r2SCAN, harmonic run on ErCu4Ge2 [P42/mnm] finished: 1D u_rms(Ge) at 298 K (r2SCAN) = 0.0814 angstrom